DFT results

formula  symmetry  case  theory  remark  result  experimental value
formation of cyclo[CH$_2$CH$_2$CH$_2$CH$_2$CH]* and H* from cyclo[CH$_2$CH$_2$CH$_2$CH$_2$CH$_2$]* on the CoSi(100) facet with Co/Si termination  -  -  harmonic transition-state theory on optB88-vdW//rev-vdW-DF2  the same calculation in rev-vdW-DF2 missed its lab check on barriers  log10 of the forward rate constant in s⁻¹ (200 °C) 4.8; log10 of the forward rate constant in s⁻¹ (300 °C) 6.0; log10 of the forward rate constant in s⁻¹ (400 °C) 7.0; log10 of the backward rate constant in s⁻¹ (300 °C, per site at unit coverages) 8.1; log10 of the reaction probability per collision from the gas (300 °C) -4.0  -
Si  -  Sc at an interstitial site (Sc$_\text{i}$), net spin 0 μB at charge +3 and 1 μB at charge +2  hybrid DFT (HSE06)  such energies were too low in their lab check  vertical emission energy if radiative (electron capture at charge +3) 0.97 eV; vertical photoionization energy (electron release from charge +2) 1.09 eV; vertical emission energy if radiative (hole capture at charge +2) 0.05 eV; vertical photoionization energy (hole release from charge +3) 0.17 eV  -
InGaZnO$_4$ (amorphous, quench rate = 270 K/ps)  -  Zn atom (bonded to 5 O at 1.94 to 2.24 Å), defect-free, quenched sample 3  LAK on r2SCAN geometries  such values missed their lab check; a learned potential made the glass  quadrupole coupling C_Q of ⁶⁷Zn 24.4 MHz  -
clean Cu(111) surface  -  reaction C2H3O2* + NH3 → AcOH + NH2* at a full inhibitor layer of acetic acid (bound by AcOH → C2H3O2* + ½ H2; 6.7 per nm²), 1.48 nm² cell  r2SCAN+rVV10  this method missed its lab check on layers' densities and losses; other bonds change too  transition-state energy (relative to the separated reactants) 0.28 eV; reaction energy (from the separated reactants to the adsorbed products) 0.27 eV; reaction energy (from the separated reactants to the separated products) 0.95 eV; desorption energy of the gaseous product 0.68 eV  -
a-SiO$_2$ (4.1 OH/nm²)  -  reaction [CO2]H* + RuO4 → [CO2]ORuO2(OH)* at a full inhibitor layer of HCOOH (bound by HCOOH + OH* → CHO2* + H2O; 4.1 per nm²), less one molecule per cell,, 1.45 nm² cell  optB88-vdW//r2SCAN+rVV10  not checked against measurements; one patch of a glass that a learned potential made; the reference layer relaxed to a lower form; the slab has a lower form  transition-state energy (relative to the separated reactants) 0.11 eV; activation barrier (from the adsorbed state) 0.86 eV; reaction energy (from the separated reactants to the adsorbed products) -1.58 eV  -
surface reaction RhCl(PF3)2(ads) + Zn(C2H5)(ads) → Rh(PF3)2(ads) + Zn(C2H5)Cl(ads) on Rh(111)  -  -  harmonic transition-state theory on RPBE//rev-vdW-DF2  only an estimate, as no saddle converged; a reactant or product has no intact minimum  log10 of the forward rate constant in s⁻¹ (200 °C, per site at unit coverages) 7.4; log10 of the forward rate constant in s⁻¹ (300 °C, per site at unit coverages) 8.4; log10 of the forward rate constant in s⁻¹ (400 °C, per site at unit coverages) 9.1  -
slab of GaN with SiO$_2$-covered polar faces  -  Ga atom (bonded to 1 H at 1.54 Å and 3 O at 1.87 to 1.92 Å; bonded to the added H; 2.2 Å into the amorphous SiO2 from the interface at the N face (000-1) of GaN) at interstitial H (charge -1; 3.7 Å into the amorphous SiO2 from the interface at the N face (000-1) of GaN) in a stack  r2SCAN ΔSCF on HSE06 geometries  atoms' shifts narrowly missed their lab check; one small model of the interface; includes this model's interface dipole; not converged with the cell's size  core-level Ga 2p binding-energy shift (relative to the mean line inside the GaN without the defect) -0.65 eV  -
gaseous NiMe2  -  name: dimethylnickel  PBE0-D3(BJ)//ωB97X-D3(BJ)  a ground state's spin is unsure  electronic energy of the singlet relative to the triplet 0.14 eV  -
1,3-CHD* → cyclo[CH$_2$CHCHCHCHCH]* + H* on the Ni(111) surface  -  chd: 1,3-cyclohexadiene  harmonic transition-state theory on optB88-vdW//rev-vdW-DF2  the same calculation in rev-vdW-DF2 missed its lab check on barriers  log10 of the forward rate constant in s⁻¹ (200 °C) 11.3; log10 of the forward rate constant in s⁻¹ (300 °C) 11.6; log10 of the forward rate constant in s⁻¹ (400 °C) 11.8; log10 of the backward rate constant in s⁻¹ (300 °C, per site at unit coverages) 6.6; log10 of the reaction probability per collision from the gas (300 °C) 0.0  -
MoO$_2$Cl$_2$ on hydroxylated monoclinic HfO$_2$(001) with 7.6 bridging OH per nm²  -  coverage 0.95 per nm², intact  r2SCAN+rVV10  -  shortest bond from adsorbate Cl to surface Hf 2.93 Å; shortest bond from adsorbate O to surface Hf 2.29 Å; shortest bond from adsorbate Mo to surface O 1.92 Å; shortest hydrogen bond (O-H···O, from the surface's H to the acceptor) 2.05 Å; largest change in Mo-Cl bond length on adsorption 0.363 Å; largest change in Mo-O bond length on adsorption 0.078 Å  -
Ru(CO)4 adsorbed on Al-terminated RuAl(100)  -  -  detailed balance with unit sticking on optB88-vdW//rev-vdW-DF2  the same calculation in rev-vdW-DF2 missed its lab check on binding energies  log10 of the desorption rate constant in s⁻¹ (200 °C) -14.9; log10 of the desorption rate constant in s⁻¹ (300 °C) -9.3; log10 of the desorption rate constant in s⁻¹ (400 °C) -5.4  -
cubic diamond (C)  -  substitutional Y impurity (YC), charge -1, no free-carrier scattering, 1e20 defects/cm³  r2SCAN + T-matrix and Boltzmann transport  this method missed its lab check on dopants that give free carriers  lattice thermal conductivity at 200 K 460 W/(m K); lattice thermal conductivity at 400 K 377 W/(m K); lattice thermal conductivity at 600 K 351 W/(m K)  -
gas-phase reaction Sn(iBu)4 → SnH(iBu)3 + Me2C=CH2  -  -  r2SCAN-D4//PBE0-D3(BJ)  not checked against measurements  reaction enthalpy at 298 K 90.4 kJ/mol  -
CoSi$_2$  Fm$\bar{3}$m  Mg at an interstitial site (Mg$_\text{i}$)  optB86b-vdW on r2SCAN geometries  not checked against measurements  solution energy (against bulk Mg) 1.37 eV  -
Si–O bond cleavage in the silicon oxynitride cluster model Si(NH$_2$)$_2$(OH)-OSiH$_3$ by F⁻ in aqueous solution  -  3 further explicit waters, etchant at 1 mol/L, associative path  DLPNO-CCSD(T)/CBS//B3LYP-D4 plus ωB97M-V/SMD solvation  this method missed its lab check  Gibbs energy of the reactant complex relative to the separated reactants (25 °C) 30.1 kJ/mol; Gibbs energy of the first transition state relative to the separated reactants (Si-F forms, 25 °C) 62.8 kJ/mol; Gibbs energy of the intermediate relative to the separated reactants (adduct, 25 °C) 30.3 kJ/mol; Gibbs energy of the second transition state relative to the separated reactants (Si-O breaks, 25 °C) 70.9 kJ/mol; Gibbs energy of the product complex relative to the separated reactants (25 °C) 16.2 kJ/mol  -
In on Ti's site in amorphous Ti42C17N41  -  mean over sites  PBEsol on r2SCAN geometries  not checked against measurements; a learned potential made the glass; some hops differ from the host atom's; some hops end in hardly any well; sites were chosen for an easy hop of the host's atom  activation energy of the vacancy hop relative to Ti's own (barrier difference less binding) -1.51 eV  -
wurtzite ZnO  P63mc  -  PBEsol (partly with r2SCAN force constants) + Boltzmann transport (3- and 4-phonon and isotope scattering)  not checked against measurements  lattice thermal conductivity at 300 K (perpendicular to c) 45.1 W/(m K); lattice thermal conductivity at 300 K (along c) 49.0 W/(m K)  thermal conductivity 54 W/(m K) (single crystal, along c, 300 K)
lone sodium (Na) atom on free-standing monolayer h-BN with a six-atom vacancy cluster forming one ring  -  -  RPBE on r2SCAN+rVV10 geometries  the same calculation in r2SCAN+rVV10 missed its lab check  binding energy (at its deepest site, against the free atom, positive if bound) 2.81 eV; energy relative to an adatom on the pristine sheet (at its deepest site) -2.83 eV  -
free pair of neutral neon and vanadium atoms  -  lowest electronic state found, positive if the V end is positive  scalar-relativistic r2SCAN  -  dipole moment (0.4 Å apart) 1.88 D; dipole moment (0.45 Å apart) 1.07 D; dipole moment (0.5 Å apart) 0.99 D; dipole moment (0.6 Å apart) 1.21 D; dipole moment (0.7 Å apart) 0.67 D; dipole moment (0.8 Å apart) -0.77 D  -
pyridine/Ru(0001), clean surface  -  coverage 0.99 per nm², intact  r2SCAN+rVV10  -  net Bader charge on the adsorbate -0.53 e; work function change on adsorption -0.87 eV  -
layered hexagonal (held flat) ZnO with uncompensated vacancies on 4.17% of the O sites  -  stress-free, Zn48O46 cell  DFT (LDA)  not checked against measurements  energy relative to the wurtzite phase 133.5 meV per formula unit  -
α-Al2O3  R-3c  C on Al's site next to interstitial O, charge -1  DFT (r2SCAN)  -  Bader charge of Al (one atom 2.8 Å from the defect's centre) 2.51 e; Bader charge of Al (mean over 2 atoms 2.9 Å from the defect's centre) 2.51 e; Bader charge of O (one atom 2.9 Å from the defect's centre) -1.67 e; Bader charge of Al (one atom 3.0 Å from the defect's centre) 2.51 e; Bader charge of Al (one atom 3.1 Å from the defect's centre) 2.51 e; Bader charge of Al (mean over 2 atoms 3.2 Å from the defect's centre) 2.51 e  -
gas-phase dissociation CrMe → Cr + CH3  -  -  CCSD(T)//ωB97X-D3(BJ)  not checked against measurements  bond dissociation energy at 0 K 1.99 eV  -
F on O's site in amorphous In-Ga oxide (In:Ga = 2:1)  -  at an O site originally bonded to Ga at 1.86 Å, Ga at 1.94 Å, In at 2.26 Å  hybrid DFT (HSE06)  a learned potential made the glass; not checked against measurements; one site in one model  reaction energy of filling the O vacancy (negative if favourable) (from ½F2, charge 0 when empty and +1 when filled, Fermi level at the conduction band minimum) -5.19 eV; reaction energy of filling the O vacancy (negative if favourable) (from ½F2, charge +2 when empty and +1 when filled, Fermi level at the conduction band minimum) -3.57 eV  -
amorphous oxide with a metal composition of In:Ga:Zn = 10:1:1  -  O atom (bonded to 4 In at 2.18 to 2.31 Å), defect-free, quenched sample 1  LAK on r2SCAN geometries  such values missed their lab check; a learned potential made the glass  quadrupole coupling C_Q of ¹⁷O 1.10 MHz  -
free-standing (101) slab of polar orthorhombic (Pca21) Hf$_{0.5}$Zr$_{0.5}$O$_2$ with 5 cation layers  -  polar axis c, Hf and Zr in alternate planes, bare  one-shot HSE06 on r2SCAN+rVV10 orbitals and geometries  not checked against measurements; includes the effect of the field from its faces' net charge; it may have no barrier to the lower form; only metastable  excess energy per surface area (mean of both faces, relative to the crystal) 1.727 J/m²; energy relative to the bulk monoclinic (P21/c) phase 859.4 meV per cation  -
aqueous Si–N bond cleavage by HF at a SiH-NH corner site of the Si$_4$(NH)$_6$ cage model of silicon nitride (other corners H-terminated)  -  3 further explicit waters, etchant at 1 mol/L, associative path  PBE0-D3(BJ)/SMD//B3LYP-D4  this method missed its lab check  Gibbs energy of the reactant complex relative to the separated reactants (25 °C) 5.4 kJ/mol; Gibbs energy of the first transition state relative to the separated reactants (Si-F forms, 25 °C) 21.7 kJ/mol; Gibbs energy of the intermediate relative to the separated reactants (adduct, 25 °C) -51.0 kJ/mol; Gibbs energy of the product complex relative to the separated reactants (25 °C) -112.9 kJ/mol  -
Ir  Fm$\bar{3}$m  unsupported (111) film with a thickness of 1.78 nm, made, 8 atomic layers, with 7.8 F atoms/nm² adsorbed in an ordered layer on the top face  PBEsol on rescaled r2SCAN geometries  -  density of states at the Fermi level (per atom of the conductor) 0.881 states/(eV atom)  -
B-doped rutile TiO$_2$ with 2 B replacing Ti and 1 O vacancy per 16 formula units  -  lowest arrangement found, stress-free, space group P1, the ideal rutile cell's axes a ≤ b, single domain at 0 K and fixed strain  DFT (LDA)  the same calculation in r2SCAN+rVV10 missed its lab check; the cell is polar, so this may be a frozen ferroelectric's response; undoped rutile TiO2 comes out much too soft  mean static permittivity 72.0; static permittivity along a 64.3; static permittivity along b 72.0; static permittivity along c 79.9  -
wurtzite AlN with Gd on 4.17% of the cation sites  -  stress-free, one quasi-random Al46Gd2N48 cell  DFT (LDA)  the same calculation in r2SCAN+rVV10 missed its lab check  optical permittivity perpendicular to c 4.65; optical permittivity along c 4.84  -
zinc-blende GaAs  F-43m  K on Ga's site, charge -2, K relaxed off the site  PBEsol (partly with r2SCAN force constants) + T-matrix  not checked against measurements; the defect's scattering is probably a little low; a weak resonance can come from the cell's size; from a small supercell, whose images affect the defect strongly; rough, as an atom is too loosely held to be harmonic  resonant phonon-scattering frequency 1.0 THz  -
gaseous ReOCl2⁻  -  singlet, anion of: dichlorooxorhenium  B2GP-PLYP-D3(BJ)//ωB97X-D3(BJ)  -  electronic energy of the triplet relative to the singlet 0.28 eV  -